{"compound": "monoclinic VFe₂Pt₂", "space_group": "C2/m", "system": "(100)-oriented surface, 8.9 Å thin film", "method": "r2SCAN meta-GGA", "remark": "doubtful: it includes the strain energy of another functional's geometry", "surface energy [J/m²]": 2.25}